First-principles data

- diamond cubic Si (space group Fd-3m), Mg on Si's site, net spin 1 μB at charge -1 and 0 μB at charge -2: r2SCAN + one-dimensional multiphonon theory with HSE06 coupling (remark: the carrier changes its orbital on the way; from an extrapolated curve; such values missed their lab check badly, and real capture can be far faster) electron-capture cross section of the -1 charge state at 300 K, direct multiphonon process 6.3e-17 cm²
- a-SiO2 (4.1 OH/nm²), reaction O-H* + MoOCl4 → O-MoOCl3* + HCl at a full inhibitor layer of butylphosphonic acid (bound by BuPO3H2 + OH* → PC4H10O3* + H2O; 3.4 per nm²), less one molecule per cell,, 1.45 nm² supercell: r2SCAN+rVV10 (remark: not checked against measurements; one patch of a glass that a learned potential made; the slab has a lower form) E_TS relative to the separated reactants 0.75 eV, transition-state energy relative to the adsorbed state 2.06 eV, E_TS(inhibited) − E_TS(uninhibited), each at its best site 1.19 eV, reaction energy to the adsorbed products, relative to the separated reactants 0.01 eV, reaction energy from the separated reactants to the separated products 0.14 eV
- clean Ru(0001), reaction [C5H9O2]* + Ru(EtCp)2 → EtCp* + [C5H9O2]Ru(EtCp)* (Ru(EtCp)2 = bis(ethylcyclopentadienyl)ruthenium) at a full inhibitor layer of pivalic acid (bound by tBuCOOH → C5H9O2* + ½ H2; 3.8 per nm²), A = 1.57 nm², P = 10 Pa: transition-state theory on r2SCAN+rVV10 (remark: not checked against measurements; from a constrained structure, not a true saddle; the final products' energy is unknown; with estimated vibrations) log10 of the net rate per site in s⁻¹ at 150 °C, for this reaction in the absence of competing ones -53.3, log10 of the net rate per site in s⁻¹ at 250 °C, for this reaction in the absence of competing ones -43.5, log10 of the net rate per site in s⁻¹ at 350 °C, for this reaction in the absence of competing ones -36.7
- amorphous InGaZnO4 of low density (4.75 g/cm³), O atom (bonded to 1 In, 1 Ga and 1 Zn; 3.21 Å from the defect) at an O vacancy holding one H (charge -1; as H on metal; the missing O was bonded to 1 In and 2 Ga; nearest metals Ga at 1.6 Å, Ga at 1.8 Å, In at 2.3 Å, Zn at 3.2 Å and Zn at 3.2 Å): LAK on r2SCAN geometries (remark: such values missed their lab check; a learned potential made the glass; metals trap two of the electrons, and in HSE06 such forms are almost never as stable as charge +1) NQCC C_Q for ¹⁷O 4.92 MHz
- amorphous HfO2 with 6.7 OH per nm², bis(ethylcyclopentadienyl)ruthenium adsorbed on a full inhibitor layer of butylphosphonic acid (bound by BuPO3H2 + OH* → PC4H10O3* + H2O; 3.3 per nm²), less one molecule per cell,, 1.19 nm² cell: optB88-vdW//r2SCAN+rVV10 (remark: not checked against measurements; one patch of a glass that a learned potential made) molecular E_ads, negative for exothermic adsorption -1.54 eV
- an SnS-type monolayer of GeSe, at +2% strain along the zigzag axis with the other axis held, relaxed from a polar start: GGA-PBEsol (remark: not checked against measurements) 2D normal stress along the armchair axis (tension positive, compression negative) 0.43 N/m, zigzag component of the 2D stress (tension taken as positive) 1.09 N/m
- SiF4_ads on molybdenum (110): rev-vdW-DF2 (remark: this method missed its lab check on binding energies) harmonic-oscillator adsorption free energy at 10 Pa, 200 °C 0.85 eV, harmonic-oscillator adsorption free energy at 10 Pa, 300 °C 1.05 eV, harmonic-oscillator adsorption free energy at 10 Pa, 400 °C 1.26 eV
- beta-Si3N4 (space group P63/m), N on the Si site (N(Si)), charge -2, spin 1/2, about C1 symmetry, nucleus: Si with 4 N at 1.72 to 1.77 Å, 2.8 Å from the atom with the most spin: DD-PBE0 on HSE06 geometries net spin within the atom's Voronoi cell 0.015 electrons
- unsupported 5-cation-layer ZrO2 (-101) slab cleaved from the monoclinic P21/c phase, clean slab: one-shot HSE06 on r2SCAN+rVV10 orbitals and geometries (remark: this method missed its lab check; the k-mesh can miss a band edge) ionization energy from the bulk VBM averaged over both surfaces 7.66 eV
- the aqueous cleavage of the Si-O bond of SiF3-OSi(OH)3 (a cluster model of SiO2) by water (helped by NH3), 3 further explicit waters, etchant at 1 mol/L, associative path: r2SCAN-D4/SMD//B3LYP-D4 (remark: this method missed its lab check) ΔG(INT3, adduct) vs. separated reactants at 25 °C -28.7 kJ mol⁻¹, G_rel of the 4th TS (3 hydrogen transfers, 25 °C, zero at separated reactants) -2.8 kJ mol⁻¹, ΔG_IM4 relative to the sum of the isolated reactants (adduct, T = 25 °C) -5.0 kJ mol⁻¹, Gibbs free energy at 25 °C of the fifth transition structure (breaking Si–O bond) referenced to the infinitely separated reactants 4.0 kJ mol⁻¹, Gibbs free energy change from the separated reactants to the product complex at 25 °C -48.6 kJ mol⁻¹
- the gas-phase dissociative ionization e⁻ + AlCl2Br → AlCl2 + Br⁺ + 2 e⁻: CCSD(T)//ωB97X-D3(BJ) (remark: not checked against measurements) thermochemical reaction threshold ΔE(0 K) 15.93 eV
- asymmetric 61.9° grain boundary (1 -5 5)/(-7 -1 1) (Σ17) in CsCl-type IrAl: r²SCAN circumradius of the largest empty Delaunay sphere through the nuclei 2.23 angstrom